First-principles data

rev-vdW-DF2 gives the CH₂OH adsorbate on Ru(101̄1) a shortest bond from adsorbate C to surface Ru of 2.15 Å, a shortest bond from adsorbate H to surface Ru of 2.00 Å, a shortest bond from adsorbate O to surface Ru of 2.21 Å, a longest C-H bond length within the adsorbate of 1.15 Å, a C-O bond length within the adsorbate of 1.48 Å and a O-H bond length within the adsorbate of 0.98 Å.